Calculated properties

Compound	Symmetry	System	Functional	Remark	Result
FeAl3	P42/mnm, no. 136	Ru_Fe, 1 out of 8	DFT-LDA	-	computed HOMO-LUMO energy gap ΔEHL 0.026 eV
SeS	P1, no. 1	Cl_Se (site 1 of 3), 1 out of 12	SCAN0	-	computed HOMO-LUMO energy gap ΔEHL 2.379 eV; total magnetization of the cell 1 Bohr magnetons; maximum spin magnetic moment on a single atom 0.438 Bohr magnetons
haydeeite (MgH6Cu3O6Cl2)	-	neutral Li_i, periodic cell with 36 atoms	HSE06 hybrid DFT	-	computed HOMO-LUMO energy gap ΔEHL 0.000 eV; total magnetization of the cell 5 Bohr magnetons; maximum spin magnetic moment on a single atom 0.759 Bohr magnetons
GaAl3N3P	Cm	Si substituting for Al (site 3 of 6), 1 in 12	GGA-PBEsol	-	computed HOMO-LUMO energy gap ΔEHL 0.000 eV
MgCdZnSe3	Imm2, no. 44	neutral H_i, periodic cell with 30 atoms	HSE06 hybrid DFT	-	computed HOMO-LUMO energy gap ΔEHL 1.321 eV; total magnetization of the cell 1 Bohr magnetons; maximum spin magnetic moment on a single atom 0.464 Bohr magnetons
NbTe4	C2/c, no. 15	Co_Nb, 1 out of 6	HSE03	doubtful: the moment doesn't fit the electron count, so bands are partly filled on this k-mesh	computed HOMO-LUMO energy gap ΔEHL 0.000 eV; total magnetization of the cell 2.998 Bohr magnetons; maximum spin magnetic moment on a single atom 2.281 Bohr magnetons
elpasolite Cs2NaSbCl6	-	neutral V_Sb, periodic cell with 40 atoms	HSE06 hybrid DFT	-	computed HOMO-LUMO energy gap ΔEHL 0.800 eV; maximum spin magnetic moment on a single atom 0.212 Bohr magnetons
In7P4As2Sb	Imm2	Sn substituting for In (site 6 of 7), 1 in 14	r2SCAN+SOC	-	computed HOMO-LUMO energy gap ΔEHL 0.000 eV
MgV4S8	F-43m, no. 216	-	GGA-PBEsol	doubtful: the moment doesn't fit the electron count, so bands are partly filled on this k-mesh	computed HOMO-LUMO energy gap ΔEHL 0.000 eV
ordered PbS0.625Se0.375	P2/m, no. 10	neutral V_S (site 4 of 4), periodic cell with 32 atoms	DFT-LDA	-	computed HOMO-LUMO energy gap ΔEHL 0.000 eV
Cd2Hg2Se3Te	P3m1	As substituting for Se (next to 1 Cd and 3 Hg), 1 in 12	r2SCAN meta-GGA	-	computed HOMO-LUMO energy gap ΔEHL 0.000 eV
YVO4	I41/amd, no. 141	K_Y, 1 out of 6	M06	-	computed HOMO-LUMO energy gap ΔEHL 0.000 eV; total magnetization of the cell 2 Bohr magnetons; maximum spin magnetic moment on a single atom 0.278 Bohr magnetons
ordered Sn0.25Ge0.5625Si0.1875	P1, no. 1	neutral Si_i, periodic cell with 32 atoms	r2SCAN meta-GGA	-	computed HOMO-LUMO energy gap ΔEHL 0.000 eV
Sc2InN3	Pmmm, no. 47	neutral V_N (site 4 of 4), periodic cell with 48 atoms	HSE06 hybrid DFT	-	computed HOMO-LUMO energy gap ΔEHL 0.000 eV
ordered Cd0.5Zn0.5S0.625Te0.375	P3m1, no. 156	neutral Zn_Te (next to 3 Cd and 1 Zn), periodic cell with 48 atoms	DFT-LDA	-	computed HOMO-LUMO energy gap ΔEHL 0.098 eV
SrGe2	R-3m, no. 166	Sn_Ge (site 1 of 2), 1 out of 16	DFT-LDA	-	computed HOMO-LUMO energy gap ΔEHL 0.000 eV